Calculated properties

monoclinic MnPd6PtRh (Cm) | HISS (remark: not the ground state) | density of states N(E) averaged over approximately EF ± 0.4 eV: 0.358 states/eV per atom | near-EF spin polarization: -48.74 % | largest local magnetic moment (spin contribution): 4.444 μB
hexagonal Ir3Y5 (P6_3/mcm), Y-site Ca (Ca_Y) (14-fold site), on 1 of 20 sublattice sites | r2SCAN+rVV10 | density of states N(E) averaged over approximately EF ± 0.4 eV: 0.632 states/eV per atom
L12 TiPt3 (Pm-3m), In substituting for Pt, 8.33% In | HSE06 | density of states N(E) averaged over approximately EF ± 0.4 eV: 0.686 states/eV per atom
rhombohedral Al2Cu3Ni3 (R3m), neutral Al-on-Cu antisite defect (Al_Cu) (next to 4 Al, 1 Cu and 3 Ni), 32-atom supercell | AM05 | density of states N(E) averaged over approximately EF ± 0.4 eV: 0.501 states/eV per atom
cubic La6Pd13Zn4 (Im-3m) | HSE06 | density of states N(E) averaged over approximately EF ± 0.4 eV: 0.323 states/eV per atom
Ba2CuPoO6 (Fm-3m), neutral Po vacancy, 40-atom cell | MS-B86bl | density of states N(E) averaged over approximately EF ± 0.4 eV: 0.638 states/eV per atom
tetragonal Ga5RhU (P4/mmm) | PBEsol | density of states N(E) averaged over approximately EF ± 0.4 eV: 0.918 states/eV per atom
La4Pt3Au (Pmm2) | PBEsol | density of states N(E) averaged over approximately EF ± 0.4 eV: 0.754 states/eV per atom